Formula, Space group, System, Functional, Substitution energy [eV]
rhombohedral BaTiO3, "R3m, #160", "oxygen-site hydrogen (H_O), 1 in 21", HSE, 4.6
V7Ni, I4/mmm, "Mn substituting for Ni, 1 in 4", MACE-MPA-0 (machine-learned potential), -0.3